DFT results

r2SCAN+rVV10 gives Sn-119 Mossbauer data on Bi2 Ca3 In3 Sn1 (P-62m, #189) a Sn Mössbauer shift δ (w.r.t. CaSnO3 or SnO2) of 2.24 mm/s, a ΔEQ(Sn) of -0.50 mm/s, a zz component of the Sn electric-field-gradient tensor in its principal axis system of 6.07 ×10²¹ V/m² and an asymmetry parameter of the electric field gradient at Sn of 0.00.
r2SCAN gives Cr1 Nb1 Ni6 (Pmm2, #25) a zz component of the Nb electric-field-gradient tensor in its principal axis system of 2.07 ×10²¹ V/m², an asymmetry parameter of the electric field gradient at Nb of 0.94, a magnitude of the Nb quadrupole coupling constant of 16.0 MHz, a highest pure quadrupole resonance frequency of niobium of 2.47 MHz, a zz component of the Cr electric-field-gradient tensor in its principal axis system of 1.43 ×10²¹ V/m² and an asymmetry parameter of the electric field gradient at Cr of 0.04.
r2SCAN+rVV10 predicts that Br4 K2 Pt1 (P4/mmm, #123) has an average QTAIM atomic volume of K of 21.1 Å^3, an average QTAIM atomic volume of Pt of 25.8 Å^3 and an average QTAIM atomic volume of Br of 36.5 Å^3.
r2SCAN gives Au1 Ga3 Ge2 In3 (P-62m, #189) an average QTAIM charge of Au of -1.05 e, an average QTAIM charge of In of 0.45 e, an average QTAIM charge of Ga of 0.26 e and an average QTAIM charge of Ge of -0.55 e.
r2SCAN gives Cs3Ba4(CO3)3F5 (P63mc) a B0 of 43 GPa.
r2SCAN gives AuGaAl (P4/nmm) a theoretical Eg (with SOC) of 0.00 eV.
r2SCAN gives Eu1 Ni2 Si2 (I4/mmm, #139) a volume-normalized absorption cross section of a small nanosphere in water (400–700 nm) of 25 μm²/μm³ and a volume-normalized absorption cross section of a small nanosphere in water (700–1350 nm) of 6.7 μm²/μm³.
r2SCAN+U shifted to the HSE06 gap predicts that Cl4 I2 Rb2 U1 (I4/mmm, #139) has a static index of refraction (electronic only) of 1.74, an ε_inf of 3.04, a real part of the complex refractive index at 589 nm of 1.78, a birefringence in the long-wavelength limit of 0.043, a birefringence at 589 nm of 0.052 and an Abbe number of 28.
r2SCAN+rVV10 gives Cl4 Ti1 (P2_1/c, #14) an electron effective mass of 17.00 m_0.
r2SCAN+rVV10 gives As3 Cs1 Si3 (Pbam, #55) a NN Si–As separation of 2.33 Å, a dNN(Si–Si) of 2.33 Å and a NN Cs–As separation of 3.66 Å.
r2SCAN gives AgAu2O4 (I41/a) a net spin moment of 0.14 μ_B/atom.
r2SCAN predicts that Ir1 La6 Rh2 (P2_1/c, #14) has an average volume per atom of 31.1 Å³/atom.